DFT results

Ir4Zn3In3 in P2/m / r2SCAN / volume per atom 17.6 Å^3/atom
ordered Bi2Se0.5Te2.5 in Imm2 / MN12-L / average DOS within approximately ±0.2 eV of the Fermi level 0.606 states/eV per atom